DFT results

1. WTa3C2N2 [Cm]: PET-OMAD-S (machine-learned potential) ΔH_f -0.8 eV atom⁻¹
2. MgZnSeTe [Pmm2], +1.5% biaxial strain in the (001) plane, other dimensions held: hybrid DFT (HSE06) computed energy gap 2.2 eV